Task: estimate the DFT (LDA) result for In3Bi3SeS7 (Cm) (remark: doubtful: it includes the strain energy of another functional's geometry).
Answer: alloy formation enthalpy from the R-3m parent compounds In3Bi3Se8 and In3Bi3S8 1.497 meV atom⁻¹